Simulation summary

With DFT (r2SCAN), we obtain for TiV2NbO8 in Pm (+6.75% shear strain between [010] and [100]) a density of states N(E) averaged over approximately EF ± 0.4 eV of 0.238 states/eV per atom, a spin polarization ratio near the Fermi energy of 75.84 % and a maximum local spin moment of 1.432 Bohr magnetons.